DFT results

| formula | space group | system | theory | remark | result |
|---|---|---|---|---|---|
| magnesium oxide | Fm-3m | Ti_Mg, charge 0, spin 1, about C2h symmetry, nucleus: Ti with 6 O at 2.14 to 2.19 Å, part of the defect and with the most spin | r2SCAN on HSE06 geometries | transition-metal guests' couplings missed their lab check; much of the isotropic part may be the PAW potential's error; the orbital term is left out, and may be large; in a test radical the isotropic part was over 25% off the all-electron value | isotropic ⁴⁷Ti hyperfine coupling a 22.7 MHz |
| amorphous ternary oxide containing gallium and zinc in a mole ratio of 1 to 1 | - | O atom (bonded to 1 Ga and 2 Zn at 1.80 to 1.94 Å) (the higher in coupling of 2 such), no defects, quench #7 | DFT (r2SCAN) | such values missed their lab check; a learned potential made the glass | quadrupole coupling C_Q of ¹⁷O 4.48 MHz; field-gradient asymmetry η 0.36 |
| amorphous ternary oxide containing indium and gallium in a mole ratio of 2 to 1 | - | In atom (bonded to 6 O; 2.43 Å from the defect) at interstitial H (charge +1; as a hydroxyl; nearest metals In at 2.4 Å, In at 2.4 Å, In at 2.7 Å, Ga at 2.7 Å and Ga at 2.9 Å) | HSE06 on r2SCAN geometries | such values missed their lab check, which had only other elements; a learned potential made the glass | quadrupole coupling C_Q of ¹¹⁵In 252 MHz |
| cubic scandium oxide | Ia-3 | (Hf_Sc + V_Sc) complex, lowest-energy state along the hop path | hybrid DFT (HSE06) | not checked against measurements | lowest principal value of the elastic dipole (positive if it expands the crystal) (charge -2, Fermi level at the valence band top) 7.1 eV; middle principal value of the elastic dipole (positive if it expands the crystal) (charge -2, Fermi level at the valence band top) 7.6 eV; highest principal value of the elastic dipole (positive if it expands the crystal) (charge -2, Fermi level at the valence band top) 15.4 eV |
| N grain-boundary diffusion in bcc W, Σ9 (114)/[1-10] symmetric tilt boundary | - | - | DFT (r2SCAN) | this method missed its lab check | energy of the substitutional N above the most stable state of N there 1.25 eV; energy of the interstitial N above the most stable state of N there 0.00 eV |
| amorphous ternary oxide containing gallium and zinc in a mole ratio of 2 to 1 | - | O atom (bonded to 3 Ga; 3.97 Å from the defect) at an O vacancy with one H 3.5 Å away (charge -1; as H on metal; the missing O was bonded to 2 Ga and 1 Zn; the metals nearest to the vacant site are Ga at 1.3 Å, Ga at 1.8 Å, Zn at 2.1 Å, Ga at 3.2 Å and Ga at 3.5 Å) | LAK on r2SCAN geometries | such values missed their lab check; a learned potential made the glass; metals trap two of the electrons | quadrupole coupling C_Q of ¹⁷O 5.41 MHz |
| the reaction N2O* → N2* + O* on Ir(111) precovered with 1.9 (Cp) per nm² | - | 1.61 nm² cell | harmonic transition-state theory on r2SCAN+rVV10//rev-vdW-DF2 | the same calculation in rev-vdW-DF2 missed its lab check on clean surfaces' barriers; the layer rearranges into a lower form than its reference; the layer has a lower arrangement that the search missed; counts from the reactant's rearranged layer; the top may be too high, as its layer is in a higher form than the reactant's | log10 of the forward rate constant in s⁻¹ (200 °C) 11.6; log10 of the forward rate constant in s⁻¹ (300 °C) 11.9; log10 of the forward rate constant in s⁻¹ (400 °C) 12.1 |
| [Mg(C6H5O2)(H2O)4]+ in aqueous media | - | octahedral, singlet, ligand bound by 1 phenolic O and 1 phenolic OH, protonated at coordinated phenolic O; ligand, in any protonation state: catecholate | ωB97M-V/SMD//B3LYP-D4 with no outer waters | - | Wiberg bond order from Mg to the ligand's phenolic O 0.12; Wiberg bond order from Mg to the ligand's phenolic OH 0.08; Wiberg bond order from Mg to water 0.09 |
| β-gallium oxide | C2/m | (S_O + V_Ga) complex, charge 0, spin 1/2, on the Ga site with 4 O at a mean 1.84 Å and the O site with 3 Ga at a mean 1.87 Å, about C1 symmetry, nucleus: Ga with 3 O at 1.83 to 1.87 Å and 1 S at 2.30 Å, 2.3 Å from the atom with the most spin | hybrid DFT (HSE06) | a lower, rearranged state exists; the isotropic part lacks core polarization | isotropic ⁶⁹Ga hyperfine coupling a -69.2 MHz; axial ⁶⁹Ga hyperfine coupling b (A∥ = a + 2b) 3.08 MHz |
| monoclinic HfO2 | P21/c | vacancy of O next to interstitial H, on the O site with 3 Hf neighbours at a mean 2.08 Å, net spin 1 μB at charge 0 and 0 μB at charge -1, in a metastable form at charge -1 | HISS | one charge is never the lowest (negative U); one vibration describes it poorly; such barriers missed their lab check, and real ones can be far lower | classical capture barrier from the configuration-coordinate curves (electron capture at charge 0) 0.15 eV; Marcus capture barrier (electron capture at charge 0) 0.10 eV |
| non-crystalline In–Ga–Zn oxide with [In]:[Ga]:[Zn] = 3:1:1 | - | O atom (bonded to 3 In and 1 Ga; 2.54 Å from the defect) at an O vacancy holding two H (charge 0; as two H on metals; the missing O was bonded to 4 In; nearest metals In at 2.1 Å, In at 2.2 Å, In at 2.4 Å, In at 2.6 Å and In at 3.8 Å) | DFT (r2SCAN) | such values missed their lab check; a learned potential made the glass; the structure isn't a minimum in HSE06 | quadrupole coupling C_Q of ¹⁷O 2.60 MHz; field-gradient asymmetry η 0.66 |
| CoSi2 | Fm-3m | cleavage through a sheet of Ir on Co sites in the (111) plane, fluorite-type structure, 2.05 Ir per nm² or 1 per 4 primitive cells of the plane, neutral cell, cut between atomic planes 1.53 Å apart, with Si outermost on both sides, with Ir on the relaxed surface after cleaving | DFT (r2SCAN) | - | Bader charge of Ir -2.23 e; shortest Ir-Si distance 2.386 Å; height of Ir above the outermost host atom -0.61 Å |
| prereaction complex for gas-phase formation of RuHBr(CO)3 from Ru(CO)3 and HBr by oxidative addition (OA) | - | spin multiplicity 1 | PBE0-D3(BJ)//ωB97X-D3(BJ) | not checked against measurements | enthalpy at 298 K relative to the separated reactants -77.2 kJ/mol |
| 4H-silicon carbide | - | (As_Si + Cl_C) complex, hk pair with h on the Si sublattice and k on the C sublattice, net magnetic moment 1 μB when the charge is +3 and 0 μB when it is +2 | HISS | the pair isn't bound at some charges; such values missed their lab check | vertical emission energy if radiative (electron capture at charge +3) 1.93 eV; vertical photoionization energy (electron release from charge +2) 3.09 eV; vertical emission energy if radiative (hole capture at charge +2) 0.59 eV; vertical photoionization energy (hole release from charge +3) 1.75 eV |
| fluorinated (-111)-oriented slab of monoclinic HfO2 with 18.3 × 10¹⁴ fluorine atoms per cm² | - | reaction Hf* + 4 F* + 2 N2H4(g) → Hf vacancy + HfF4(N2H4)2(g) at a top Hf atom (originally bonded to 6 F; already out on the surface, 6.3 Å from its lattice site), rebuilt surface structure, A_cell = 1.31 nm² | ωB97M-V//r2SCAN+rVV10 | not checked against measurements; the surface has many rebuilt forms, and lower ones may exist; the surface is metastable, as it has a lower form | overall reaction energy per atom removed 0.28 eV |
| dissociation of adsorbed SiH2I2 into SiH2I* and I* on Si-terminated NiSi2(111) bearing 5.2 CH2CHCH2 per nm² | - | A = 1.15 nm² | harmonic transition-state theory on RPBE//rev-vdW-DF2 | the surface itself rearranges; the layer has a lower arrangement that the search missed; the barrier may be too high, as the path starts above the reactants' lowest state; the layer rearranges into a higher form than its reference, and a lower one may exist; the search may have missed a lower arrangement of the layer; only an estimate, as no saddle converged; the reactant is unbound in this method, so this means little | log10 of the forward rate constant in s⁻¹ (200 °C) -16.1; log10 of the forward rate constant in s⁻¹ (300 °C) -11.1; log10 of the forward rate constant in s⁻¹ (400 °C) -7.6 |